Simulation summary

We ran PBEsol on the (11-20) surface of Li2Pt (P6/mmm) (12.5 Å film) and found that its mean nearest-neighbour distance is 2.453 Å, its film thickness (nucleus to nucleus) is 10.54 Å and its shortest interatomic distance d$_{min}$ is 2.350 Å. We ran PBE on the $\mathrm{Vac_{Te}}$[0] defect (site 1 of 2) in Zn$_6$SSe$_3$Te$_2$ (P3m1) (pure-element reservoirs, 36-atom supercell) and found that its formation enthalpy is 2.41 eV. We ran r²SCAN on InAl$_2$N$_2$P(11$\bar{2}$0) (P3m1) (3.5 Å slab) and found that its mean nearest-neighbour distance is 1.915 Å, its film thickness (nucleus to nucleus) is 2.660 Å and its shortest interatomic distance d$_{min}$ is 1.786 Å. We ran PBEsol on the (100) surface of RuPdGe2 (P21) (14.5 Å film) and found that its mean nearest-neighbour distance is 2.503 Å, its film thickness (nucleus to nucleus) is 12.80 Å and its shortest interatomic distance d$_{min}$ is 2.472 Å.